r2SCAN+rVV10 predicts that the reaction B-O + HCl → B-Cl + H-O of one molecule with one B-O bond in amorphous Si28B6P4O75 (BPSG, 3 B : 2 P : 14 Si) (at one 1.37 Å bond picked for a low transition state, with the attacked B bonded to 3 O, and the leaving O to 1 B and 1 Si at an angle of 127° to the bond, with the molecule beside it, before it reacts) (remark: the glass is a bond-switching model) has a distance of the departing oxygen atom from the attacked boron atom of 1.37 Å, a B–Cl distance (attacked atom to the molecule's Cl) of 3.02 Å, a distance d(Cl–H) between the molecule's Cl and the H being transferred of 1.30 Å and a d(O_leaving–H_transferred) of 3.37 Å.
r2SCAN+rVV10 predicts that the reaction B-O + H2O → B-OH + H-O of one molecule with one B-O bond in amorphous Si30B8O72 (borosilicate glass, 4 B : 15 Si) (at one 1.37 Å bond picked for a low transition state, with the attacked B bonded to 3 O, and the leaving O to 1 B and 1 Si at an angle of 124° to the bond, in the product) (remark: the glass is a bond-switching model) has a distance of the departing oxygen atom from the attacked boron atom of 3.11 Å, a B–O distance (attacked atom to the molecule's O) of 1.38 Å, a distance d(O–H) between the molecule's O and the H being transferred of 1.77 Å and a d(O_leaving–H_transferred) of 0.98 Å.